Computed values

SCAN predicts that rhombohedral MoHf4N5 (No. 166) has an electronic density of states near the Fermi level (within about 0.2 eV) of 0.381 states/eV per atom. PW91 predicts that ZrTiGe2 (Pmn21) (on the lattice of ZrTiSi2) has a calculated band gap of 0.00 eV. PBE gives cubic In3SrNaP4 (No. 215) (under biaxial strain of +1% in the (001) plane) a calculated direct band gap of 0.195 eV. PBEsol gives delafossite TaAgN2 (under biaxial strain of +1% in the (11-20) plane, other dimensions fixed) a harmonic average of the effective mass of holes over crystal directions of 0.330 m_0. GFN1-xTB (tight binding) predicts that a 2D sheet of WMoS4 (remark: without LO-TO splitting) has a highest optical phonon frequency at Γ of 433 cm-1. GFN1-xTB (tight binding) gives indium(III) phosphide (under +2.4% shear between [110] and [001]) an energy relative to the unstrained structure of 1.595 meV atom⁻¹ and a stress in shear of 0.807 GPa. SevenNet-0 (machine-learned potential) predicts that trigonal GaBP2 (No. 156) (under biaxial strain of -1% in the (0001) plane) has a lowest zone-centre optic mode frequency (negative when imaginary) of 145.2 cm-1. PBE predicts that tetragonal zirconium germanate (No. 125) (remark: doubtful) has a harmonic average of the effective mass of holes over crystal directions of 1.959 m_0. PBEsol gives MnWO4 (Cmmm) (spins alternating (010) planes) a net magnetization of 0.00 μ_B/atom. WC predicts that rhombohedral AlAg3O3 (No. 155) has a mean atomic volume of 14.2 Å³ per atom. MACE-MPA-0 (machine-learned potential) predicts that monoclinic InAg2 (No. 8) (under biaxial strain of -1.2% in the (001) plane) has a mean atomic volume of 19.6 Å³ per atom. LDA predicts that hexagonal SnCdTi4C2 (No. 187) (under biaxial strain of +1.2% in the (0001) plane) has a cell parameter a of 3.114 Å, a c-axis length of 13.69 Å, a ρ_calc of 6.450 g/cm^3, an avg. NN distance rNN of 2.313 Å, a shortest Sn–neighbor distance in the first coordination shell of 2.906 Å and a d_max from Sn to its first coordination shell of 3.114 Å.